DFT results

Formula; System; Method; Remark; Result
Cl/Si(110); "reaction GeH4(g) + Cl* → GeH3* + HCl(g) (exchange with a surface group; the two bonds swap partners) at a surface Si atom, slab model with a 1.25 nm² lateral cell"; r2SCAN+rVV10; "not checked against measurements; includes the strain of a crowded layer"; "adsorption energy before reaction (negative if bound) -0.16 eV; reaction energy (from the separated reactants to the separated products) 0.55 eV; reaction energy (from the separated reactants to the adsorbed products, before desorption) 2.90 eV"
amorphous SiO₂ with 4.1 × 10¹⁴ OH groups/cm²; reaction O-H* + SiHCl3 → O-SiCl3* + H2 (first ligand exchange), simulation box cross-sectional area: 1.45 nm2; HSE06-D3(BJ)//r2SCAN+rVV10 with a CCSD(T) cluster correction; "not checked against measurements; one patch of a glass that a learned potential made"; "adsorption energy before reaction (negative if bound) -0.73 eV; reaction energy (from the separated reactants to the separated products) -1.19 eV; reaction energy (from the separated reactants to the adsorbed products, before desorption) -1.25 eV; desorption energy of the gaseous product 0.05 eV"